First-principles data

| compound | space group | system | functional | energy relative to the unstrained cell [meV/atom] | mean in-plane stress, positive in tension [GPa] |
|---|---|---|---|---|---|
| Zn6K2O7 | P42/mnm, No. 136 | +1.5% biaxial strain parallel to (100) | SevenNet-l3i5 (machine-learned potential) | 0.418 | 1.613 |
| YSc2InN4 | Pmm2 | -1% biaxial strain in the (001) plane | PET-OMAD-S (machine-learned potential) | 3.002 | -3.967 |